Simulation summary

We ran r2SCAN+rVV10 on SrIn2P2 (P63/mmc) (at 600 K) and found that its frequency below which phonons contribute 50% of κL is 51 cm⁻¹ and its frequency below which phonons contribute 90% of κL is 119 cm⁻¹. When Nb2PdSe2S4 (C2/m) (at T = 300 K) is calculated with r2SCAN+rVV10, the frequency below which phonons contribute 50% of κL is 52 cm⁻¹ and the frequency below which phonons contribute 90% of κL is 145 cm⁻¹. We ran DFT (r2SCAN) on YMgAlS4 (Imma) (at 600 K) and found that its frequency below which phonons contribute 50% of κL is 50 cm⁻¹ and its frequency below which phonons contribute 90% of κL is 146 cm⁻¹. We ran DFT (r2SCAN) on BaLaGaO4 (P2_12_12_1) (at T = 600 K) and found that its frequency below which phonons contribute 50% of κL is 44 cm⁻¹ and its frequency below which phonons contribute 90% of κL is 186 cm⁻¹.